Computed values

GGA-PBEsol run on magnesium boron nitride [P4/mmm], Sn_B, on 1 of 4 sublattice sites finished: total spin magnetic moment of the cell = 0.906 μ_B, maximum atom-resolved spin moment = 0.144 μ_B
r²SCAN+SOC run on SnPd5 (100) surface [C2/m], 8.3 Å thick film finished: work function φ = 4.65 eV
HSE run on Cd2Rb2OSe2 [C2/m], Sb_Se, on 1 of 8 sublattice sites (remark: doubtful: the run may have ended in a false, metastable or unconverged electronic or spin state) finished: calculated widest DOS gap near the Fermi level EF = 1.568 eV, calculated energy gap between occupied and unoccupied states = 0.000 eV, total spin magnetic moment of the cell = 0.000 μ_B, maximum atom-resolved spin moment = 0.000 μ_B
HSE run on Zn4HgSeTe4 [R3m], Sb_Hg, on 1 of 4 sublattice sites finished: calculated widest DOS gap near the Fermi level EF = 0.765 eV, calculated energy gap between occupied and unoccupied states = 0.000 eV
r²SCAN run on PZO [P21/c], N_O (next to 3 Zr), on 1 of 24 sublattice sites finished: lattice constant a = 7.112 Å, lattice parameter b = 5.580 Å, c lattice constant = 7.696 Å, average of the 3 shortest interatomic distances from the doping site = 2.204 Å, volume change per atom = 0.625 %
LDA+U run on SrNiO3 [P63mc], (10-10) surface, 13.9 Å film finished: ionization potential = 4.29 eV
OFR2 run on NbHf2B6 [P6/mmm] finished: N(E) within ~0.4 eV of EF = 0.217 states/eV per atom
r²SCAN run on ZnAgTe2 [I-42d] finished: N(E) within ~0.2 eV of EF = 0.647 states/eV per atom
HISS run on MgEr2 [I4/mmm] finished: net magnetization = 1.72 μB per atom
GGA-PBEsol run on Co5Fe2Ge [Pbam] finished: N(E) within ~0.4 eV of EF = 0.984 states/eV per atom, spin polarization around the Fermi energy = -13.52 %, Hill shear modulus = 85.98 GPa, aggregate Young's modulus Y (VRH) = 227.9 GPa, maximum atom-resolved spin moment = 2.563 μ_B, Poisson's ratio (Hill) = 0.326
r²SCAN+rVV10 run on Ni2Rh5 [I4/mmm] finished: N(E) within ~0.4 eV of EF = 1.282 states/eV per atom, spin polarization around the Fermi energy = -16.51 %, maximum atom-resolved spin moment = 0.923 μ_B
M05 run on Au2SiO3 [Cc] finished: calculated energy band gap = 3.35 eV
optB88-vdW run on Ta2CN [P-3m1], Vac_C[0], periodic cell with 32 atoms finished: N(E) within ~0.4 eV of EF = 0.439 states/eV per atom
SevenNet-l3i5 (machine-learned potential) run on Sc2HfIn3 [P4/mmm], neutral Sc vacancy, 24-atom cell, from the pure elements finished: formation enthalpy = 1.39 eV
r²SCAN run on diyttrium carbide electride (11-20) surface, 7.1 Å thick film finished: N(E) within ~0.2 eV of EF = 0.719 states/eV per atom
PET-MAD-S 1.6 (machine-learned potential) run on Ca2Pt3InAl4 [P-4m2], neutral In interstitial, 30-atom cell, from the pure elements finished: formation enthalpy = 1.44 eV
LDA run on TaSrBa2O6 [P21/c], Na_Sr, on 1 of 4 sublattice sites (remark: doubtful: it includes the strain energy of another functional's geometry) finished: ΔE_sub = 4.54 eV
GGA-PBEsol run on HfBa2OS3 [Immm], P_S (next to 1 Hf), on 1 of 15 sublattice sites finished: ΔE_sub = 3.09 eV
GGA-PBEsol run on scheelite lanthanum niobate, Re_Nb, on 1 of 8 sublattice sites finished: ΔE_sub = 5.66 eV
HSE run on ZnNaRbS2 [C2/c] finished: calculated energy band gap = 3.43 eV
WC run on In2Nb5 [C2/m] finished: N(E) within ~0.2 eV of EF = 0.924 states/eV per atom
GGA-PBEsol run on BaFeO6I [P312] (remark: not the ground state) finished: net magnetization = 0.56 μB per atom
TM run on rock-salt hafnium monocarbide, Sb_Hf, on 1 of 16 sublattice sites finished: N(E) within ~0.4 eV of EF = 0.166 states/eV per atom
r²SCAN run on Zn3Ni2V [P4/mmm] finished: lattice constant a = 2.673 Å, c lattice constant = 10.23 Å, density ρ = 8.282 g/cm^3, average nearest-neighbor distance = 2.511 Å, avg. distance from Ni to its 12 NNs = 2.544 Å
optB88-vdW run on AuKBr3, film, in (100) orientation,, with a thickness of about 11 Å, orientation given in the ordered crystal's own axes finished: calculated direct band gap = 0.516 eV
r²SCAN run on Sn5TeSe5 [P-1] finished: N(E) within ~0.4 eV of EF = 0.398 states/eV per atom
HSE03 run on Zn3Ag9Sr [C2/m], Vac_Zn[0] (10-fold site), periodic cell with 26 atoms finished: N(E) within ~0.4 eV of EF = 0.298 states/eV per atom
MACE-MPA-0 (machine-learned potential) run on ReMoS4, Vac_Mo[0] (site 1 of 2) in a sheet, 36-atom supercell, referenced to the pure elements finished: formation enthalpy = 4.99 eV
r²SCAN run on In2PAs [Cm], (010) surface, 4.2 Å film finished: calculated direct band gap = 2.049 eV
r²SCAN+D3(BJ)-ATM run on Nb7TaAs3P5 [C2], Vac_P[0] (site 3 of 3), 32-atom supercell, referenced to the pure elements finished: formation enthalpy = 4.88 eV
r²SCAN+D3(BJ) run on Mo4TiS8Se2 [Cm], ultrathin sheet, 2 monolayers finished: cleavage energy = 0.49 J/m^2
r²SCAN run on In2PtSc [C2/m], O_i[0], periodic cell with 32 atoms finished: N(E) within ~0.4 eV of EF = 0.426 states/eV per atom